DFT results

* BaCoIO6 (P312): r2SCAN+U density 5.39 g/cm³, energy above competing phases -56 meV/atom
* trigonal Ta8Li8OS15 (P3m1, trigonal): r2SCAN density 6.75 g/cm³, energy above competing phases 33 meV/atom, cohesive energy 5.34 eV/atom